Computed values

r2SCAN meta-GGA run on ZrSiO4 (I41/amd), Nb on Si's site finished: Bader charge on Nb for defect charge state q = +1 = 2.73 e, Bader charge on Nb for defect charge state q = 0 = 2.38 e, Bader charge on Nb for defect charge state q = -1 = 2.05 e
HSE06 on r²SCAN geometries run on amorphous In-Ga-Zn oxide (In:Ga:Zn = 10:1:1), O atom (bonded to 3 In; 3.39 Å from the defect) at an O vacancy (charge +2; the missing O was bonded to 4 In; nearest metals In at 2.1 Å, In at 2.4 Å, In at 2.6 Å, In at 2.6 Å and Zn at 3.4 Å) (remark: such values missed their lab check; a learned potential made the glass) finished: ¹⁷O quadrupole coupling C_Q (eQV_zz/h) = 4.79 MHz